First-principles data

[r²SCAN] a-InGaZnO4 (cooling rate 3 K/ps), In atom (neighbours O at 2.17, 2.17, 2.19, 2.24, 2.28 and 2.31 Å; nearest metal Ga at 3.14 Å; 3.12 Å from the defect) at interstitial H (charge +1; as a hydroxyl; nearest metals Ga at 2.3 Å, In at 2.5 Å, In at 2.8 Å, In at 3.1 Å and Zn at 3.2 Å) (remark: not checked against measurements; a learned potential made the glass; without the cell's charged background, about 0.2 eV higher per unit of positive charge; with the core hole its sign may differ): initial-state chemical shift of the In 1s binding energy from its mean in the defect-free film = 0.36 eV, initial-state ΔBE(In 1s) vs. the same atom without the defect = 0.24 eV